Calculated properties

Calculations on Ga2AsSb (R3m) with PBEsol yield a volume of 25.6 Å³ per atom. With PET-OMAD-S (machine-learned potential), we obtain for Cu2BiScSe4 (No. 38) a volume of 24.2 Å³ per atom.